Calculated properties

r2SCAN+U run on LaCe2O4I (P4/mmm) finished: electron effective mass mn* (density of states) = 1.1 mₑ, effective density of states in the conduction band at 300 K = 3e+19 cm⁻³, CB1–CB2 separation within the CBM spin channel = 0.50 eV, E_CBM(opposite spin) − E_CBM = 0.03 eV, hole effective mass mp* = 6.3 mₑ, mdh* = 3.5 mₑ
r2SCAN+rVV10 shifted to the HSE06 gap run on C13H14CuN4O2S (P-1) finished: RI (long-wavelength limit) = 1.99, ε∞ = 3.94, index of refraction at 589 nm = 2.17, long-wavelength refractive-index anisotropy = 0.694, birefringence (λ = 589 nm) = 0.930, direct absorption edge (α = 1 μm⁻¹) = 2.39 eV
r2SCAN+rVV10 run on Ba3Se2S (C2/c, no. 15) finished: electron effective mass = 0.43 mₑ
r2SCAN run on BaCaAg4In2 (R-3m, no. 166) finished: real dielectric function ε1(633 nm) = -9.5, imaginary permittivity ε″ at 633 nm = 8.0
r2SCAN run on BaCa2(CO3)2F2 (Cmcm) finished: mean net atomic charge of Ba from Bader analysis = 1.72 e, mean net atomic charge of Ca from Bader analysis = 1.66 e, mean net atomic charge of C from Bader analysis = 2.33 e, mean net atomic charge of O from Bader analysis = -1.34 e, mean net atomic charge of F from Bader analysis = -0.85 e
r2SCAN run on Zn5Ga4Al2 (C2/m, no. 12) finished: ħω_p (intraband, unscreened) = 7.18 eV, minimum unscreened plasma energy over polarizations = 6.22 eV, lowest plasmon energy = 13.78 eV, −ε′/ε″ (633 nm) = 1.2, solar absorptance of an opaque sample = 16 %, VLT (10 nm film) = 9 %
r2SCAN run on CrNi3P4 (Pm, no. 6) finished: C46 = 8.4 GPa
r2SCAN run on TaNbAuC (R3m, no. 160) finished: K0 = 214 GPa
r2SCAN run on Ir2PtZn6 (P6/mmm, no. 191) finished: nearest-neighbour Zn–Zn distance = 2.36 Å, nearest-neighbour Ir–Ir distance = 2.75 Å, nearest-neighbour Pt–Pt distance = 2.75 Å
r2SCAN+rVV10 run on beta-GeSe2 (P21/c) finished: bandgap pressure coefficient αP = 9.4 meV/GPa, calculated hydrostatic deformation potential of the gap (dE_g/dlnV) = -0.12 eV, calculated logarithmic volume derivative of the minimum direct bandgap = -0.14 eV, bulk modulus = 12.6 GPa
r2SCAN run on Sc2Ir6C (Fm-3m, no. 225) finished: mean net atomic charge of Sc from Bader analysis = 1.67 e, mean net atomic charge of Ir from Bader analysis = -0.43 e, mean net atomic charge of C from Bader analysis = -0.74 e
r2SCAN shifted to the HSE06 gap run on CaBi2Ta2O9 (Cmc21) finished: direct absorption edge (α = 1 μm⁻¹) = 4.75 eV, calculated E_onset − Eg = 0.48 eV, direct absorption edge (α = 10 μm⁻¹) = 5.21 eV, direct absorption coefficient at 589 nm = 0.00 per μm, ideal solar cell efficiency for a 0.5 μm thick absorber with direct absorption only = 0.0 %